The initial uptake of (cyclopentadienyl)tris(dimethylamido)hafnium after the inhibitor hexafluoroacetylacetone (enol) (100 Pa; a full layer wherever it stays) on clean (111) surface of copper in comparison with amorphous SiO2 bearing 4.1 OH per square nanometer (precursor pressure of 10 Pa) was studied in transition-state theory on r2SCAN+rVV10 (no better than guessing on published processes) (remark: this method missed its lab check on sticking probabilities; first steps on ideal surfaces, not a film's selectivity; one patch of a glass that a learned potential made; the slab has a lower form; this approach missed its lab check on selectivity; uptake on Cu(111) is rough), where its base-10 logarithm of the uptake rate on Cu(111) relative to SiO2 at 150 °C equals -12.9, its base-10 logarithm of the uptake rate on Cu(111) relative to SiO2 at 250 °C equals -11.7 and its base-10 logarithm of the uptake rate on Cu(111) relative to SiO2 at 350 °C equals -10.8.